First-principles data

Crystal & Case & Functional & Remark & Result \\
\hline
α-cristobalite SiO2(101) with 4.9 single silanols per nm² & reaction O-SbCl2* + H2S → O-SbCl(SH)* + HCl (co-reactant's ligand exchange; following O-H* + SbCl3 → O-SbCl2* + HCl; the grafted Sb is bonded to one O of the surface), 1.63 nm² cell & ωB97M-V//r²SCAN+rVV10 with a CCSD(T) cluster correction & not checked against measurements & pre-reaction adsorption energy, negative when bound -0.44 eV; reaction energy ΔE, separated reactants → separated products 0.32 eV; E(adsorbed products) − E(separated reactants), before desorption 0.21 eV; energy of desorption of the gaseous product 0.11 eV \\
fully H-terminated diamond(111) (1 ML, one H per top-layer C) & etch step (*C)3CH + NF2(g) → (*C)3C• + NHF2(g) (NF2• taking H), A_cell = 0.88 nm² & HSE06-D3(BJ)//r²SCAN+rVV10 with a ωB97M-V cluster correction & not checked against measurements; a state is metallic, and so sensitive to the k-mesh; its electronic state is in doubt & initial-state adsorption energy Ead (negative for binding) -0.10 eV \\
alpha-AlF3 (01-12), 5-fold coordinated site & ligand transfer F* + Al(C2H5)3 → C2H5* + AlF(C2H5)2, which hands C2H5 to a top Al atom (originally bonded to 5 F), 1.92 nm² slab cell & HSE06-D3(BJ)//r²SCAN+rVV10 & not checked against measurements & binding energy of the reactant on the surface before reaction (negative if bound) -2.14 eV; energy of the adsorbed products relative to the separated reactants, before desorption -1.20 eV; reaction energy from the separated reactants to the separated products, in the surface's lowest form found 0.41 eV \\
unmodified (001) face of monoclinic-phase HfO2 & etch step Br2(g) → Br (on 1 Hf and 1 O) + Br (on 2 Hf), with the surface's Hf-O formed, and Hf-O parted (Br2 breaking its Br-Br bond), 1.06 nm² slab cell & HSE06-D3(BJ)//r²SCAN+rVV10 & not checked against measurements; the surface is metastable, as it has a lower form & binding energy of the reactant on the surface before reaction (negative if bound) -1.61 eV; reaction energy ΔEr from the isolated reactants to the product -1.71 eV \\
β-Si3N4(0001) (NH2: 6.0 nm⁻², NH: 6.0 nm⁻²) & etch step (*N)2(*NH)SiCl + HCl(g) → (*N)(*NH)SiCl2 + *NH (HCl breaking the Si-N back bond (to *N)), A_cell = 1.50 nm² & HSE06-D3(BJ)//r²SCAN+rVV10 with a ωB97M-V cluster correction & not checked against measurements; a proton is already shared or passed in the adsorbed state & initial-state adsorption energy Ead (negative for binding) -1.02 eV \\
adsorbate-free AlSb(110) & reaction H2O(g) → OH* + H* (dissociative adsorption; OH goes to the Al atom and H to the Sb atom) at two bonded surface atoms (bare Al and bare Sb), in-plane supercell area 1.61 nm² & rev-vdW-DF2//r²SCAN+rVV10 & not checked against measurements & pre-reaction adsorption energy, negative when bound -1.07 eV; overall reaction energy, from the separated reactants to the product -0.86 eV \\
Si(110), with one H on each top Si atom & etch step (*Si)Si(OH)3 + HF(g) → *SiH + SiF(OH)3(g) (HF breaking the last Si-Si back bond; once the site has reacted with 2 H2O), 1.25 nm² cell & rev-vdW-DF2//r²SCAN+rVV10 & not checked against measurements & initial-state adsorption energy Ead (negative for binding) -0.47 eV \\
hydroxylated rutile SnO2(110), with 4.7 terminal OH and 4.7 bridging OH per nm² & reaction O-H* + Sn(NEtMe)4 → O-Sn(NEtMe)3* + HNEtMe (first ligand exchange), 1.29 nm² cell & HSE06-D3(BJ)//r²SCAN+rVV10 & not checked against measurements; other bonds change too; sensitive to the slab's thickness & pre-reaction adsorption energy, negative when bound -1.13 eV; reaction energy ΔE, separated reactants → separated products -1.08 eV; E(adsorbed products) − E(separated reactants), before desorption -1.97 eV; energy of desorption of the gaseous product 0.89 eV \\
H/Ge(001)-(2×1), H-covered everywhere but the reaction site & reaction Si2H6(g) → SiH3* + SiH3* (dissociative adsorption; SiH3 goes to the Ge atom and SiH3 to the Sn atom) at neighbouring atoms of two dimers in one row (bare Ge and bare Sn), in-plane supercell area 2.56 nm² & HSE06-D3(BJ)//r²SCAN+rVV10 with a ωB97M-V cluster correction & not checked against measurements & pre-reaction adsorption energy, negative when bound -0.59 eV; overall reaction energy, from the separated reactants to the product -2.23 eV \\
Si0.5Ge0.5(100)(2×1) with one Cl per dimer atom & etch step (*GeCl)(*Si)2SiCl + H(g) → Si-H-Si, with the radical bridging the two atoms whose bond has parted (H• breaking the Si-Si back bond), Si site with starting neighbours Cl 2.05 Å, Si 2.35 Å, Si 2.36 Å, Ge 2.47 Å, cell area 1.22 nm² & r²SCAN+rVV10 & not checked against measurements; one random arrangement of the alloy & binding energy of the reactant on the surface before reaction (negative if bound) -0.07 eV \\
α-Al2O3(0001) covered by 5.1 terminal F and 5.1 bridging F atoms per nm² & etch step *AlF + *O + HF(g) → *AlF-F + *O-H (HF splitting its H-F bond), at a site with one Al that starts bonded to O at 1.78, O at 1.80, O at 1.88, O at 1.92, O at 1.97 and F at 1.89 Å, 1.37 nm² cell & rev-vdW-DF2//r²SCAN+rVV10 & not checked against measurements & initial-state adsorption energy Ead (negative for binding) -0.74 eV \\
amorphous HfF4 & ligand transfer F* + SOCl2 → Cl* + SOFCl, which hands Cl to a top Hf atom (originally bonded to 6 F), 1.39 nm² cell & ωB97M-V//r²SCAN+rVV10 & not checked against measurements; one site of one small amorphous model & binding energy of the reactant on the surface before reaction (negative if bound) -1.06 eV; overall reaction energy, separated reactants to separated products 0.02 eV; energy of the adsorbed products relative to the separated reactants, before desorption -0.42 eV; ΔE_des of the gaseous product 0.43 eV \\
Ge(110) with H termination away from the reaction site & reaction C2H4(g) → C2H4* (addition to dangling bonds; one C atom bonds to each site) at two top atoms that face each other across a trough (bare Ge and bare Ge), in-plane supercell area 1.36 nm² & rev-vdW-DF2//r²SCAN+rVV10 & not checked against measurements & pre-reaction adsorption energy, negative when bound -0.59 eV; overall reaction energy, from the separated reactants to the product -1.94 eV \\
(01-12)-oriented InF3 surface & ligand transfer F* + SiBr4 → Br* + SiFBr3, which hands Br to a top In atom (originally bonded to 6 F), 1.17 nm² slab cell & HSE06-D3(BJ)//r²SCAN+rVV10 & not checked against measurements & binding energy of the reactant on the surface before reaction (negative if bound) -0.55 eV; overall reaction energy, separated reactants to separated products -1.07 eV; energy of the adsorbed products relative to the separated reactants, before desorption -1.36 eV; ΔE_des of the gaseous product 0.29 eV \\
β-phase ZrF4(-111) & ligand transfer F* + Zn(CH3)2 → CH3* + ZnF(CH3), which hands CH3 to a top Zr atom (originally bonded to 6 F), 1.80 nm² slab cell & ωB97M-V//r²SCAN+rVV10 & not checked against measurements & binding energy of the reactant on the surface before reaction (negative if bound) -0.54 eV; overall reaction energy, separated reactants to separated products 1.33 eV; energy of the adsorbed products relative to the separated reactants, before desorption 0.09 eV; ΔE_des of the gaseous product 1.24 eV \\
4H-SiC(0001), with one H on each top Si atom & etch step (*C)3Si• + BCl3(g) → (*C)3SiCl + BCl2(g) (the dangling bond taking Cl from BCl3), 0.98 nm² cell & rev-vdW-DF2//r²SCAN+rVV10 & not checked against measurements; on the hexagonally stacked one of this polytype's two terraces & initial-state adsorption energy Ead (negative for binding) -0.31 eV; overall reaction energy (isolated reactants to isolated products) 0.30 eV; reaction energy ΔEr (free reactants to adsorbed products, desorption excluded) 0.05 eV; desorption energy E_des of the volatile product 0.25 eV \\
fluorinated (10-10) facet of wurtzite-phase ZnO carrying 11.9 F per square nanometre & ligand transfer F* + CF3COOH → CF3COO* + HF, which hands CF3COO to a top Zn atom (originally bonded to 4 F and 1 O), 1.34 nm² slab cell & rev-vdW-DF2//r²SCAN+rVV10 & not checked against measurements; the surface is metastable, as it has a lower form & binding energy of the reactant on the surface before reaction (negative if bound) -0.80 eV; energy of the adsorbed products relative to the separated reactants, before desorption -0.50 eV; reaction energy from the separated reactants to the separated products, in the surface's lowest form found -0.12 eV \\
fluorinated monoclinic ZrO2(-111), with 18.0 F per nm² & ligand transfer F* + SiCl(CH3)3 → Cl* + SiF(CH3)3, which hands Cl to a top Zr atom (originally bonded to 5 F and 3 O), 1.33 nm² cell & HSE06-D3(BJ)//r²SCAN+rVV10 & not checked against measurements; the starting site has a lower form; the surface is metastable, as it has a lower form & binding energy of the reactant on the surface before reaction (negative if bound) -0.71 eV; energy of the adsorbed products relative to the separated reactants, before desorption -0.67 eV; reaction energy from the separated reactants to the separated products, in the surface's lowest form found -0.02 eV \\
bare (110)-oriented In0.5Ga0.5As substrate & etch step CH3F(g) → CH3 (on 1 As) + F (on 1 Ga) (CH3F breaking its C-F bond), A_cell = 1.46 nm² & r²SCAN+rVV10 & not checked against measurements; the alloy is an ordered stand-in & initial-state adsorption energy Ead (negative for binding) -0.47 eV; energy of the product state with respect to the non-interacting reactants -1.53 eV \\
H-covered InN(0001)-2×2 with N adatoms & reaction Ga(CH3)3(g) + H* → Ga(CH3)2* + CH4(g) (exchange with a surface group; the molecule's C atom bonds to the surface group's H atom, and the rest of the molecule stays on the surface) at a surface N adatom, 1.30 nm² cell & rev-vdW-DF2//r²SCAN+rVV10 & not checked against measurements & pre-reaction adsorption energy, negative when bound -0.51 eV; reaction energy ΔE, separated reactants → separated products -0.86 eV; E(adsorbed products) − E(separated reactants), before desorption -1.05 eV; energy of desorption of the gaseous product 0.19 eV \\
adsorbate-free AlN(10-10) & reaction C3H8(g) → CH(CH3)2* + H* (dissociative adsorption; CH(CH3)2 goes to the Al atom and H to the N atom) at two bonded surface atoms (bare Al and bare N), in-plane supercell area 1.23 nm² & RPBE//r²SCAN+rVV10 & not checked against measurements & pre-reaction adsorption energy, negative when bound 0.11 eV; overall reaction energy, from the separated reactants to the product -0.71 eV \\
Ni(111) clean surface & reaction H2O → OH* + H* (dissociative adsorption), in-plane supercell area 0.83 nm² & rev-vdW-DF2//r²SCAN+rVV10 & not checked against measurements & pre-reaction adsorption energy, negative when bound -0.43 eV; overall reaction energy, from the separated reactants to the product -0.76 eV \\
NiO (100) surface, no adsorbates & etch step CCl4(g) → CCl3 (on 2 Ni) + Cl (on 1 Ni), where the CCl3 is held only through its Cl, with no bond from its C to the surface (CCl4 breaking its C-Cl bond), 1.38 nm² slab cell & HSE06-D3(BJ)//r²SCAN+rVV10 & not checked against measurements; no Hubbard U & binding energy of the reactant on the surface before reaction (negative if bound) -0.72 eV; reaction energy ΔEr from the isolated reactants to the product 0.53 eV; overall reaction energy of the same dissociative step from non-interacting reactants to the most stable final state found (which may not be bonded as written) 0.37 eV \\
H-covered diamond(001)-2×1 & reaction Cl(g) + H* → HCl(g) (abstraction by a radical) at a surface C atom, in-plane supercell area 1.01 nm² & rev-vdW-DF2//r²SCAN+rVV10 & not checked against measurements & pre-reaction adsorption energy, negative when bound -1.00 eV; reaction energy ΔE, separated reactants → separated products 0.04 eV \\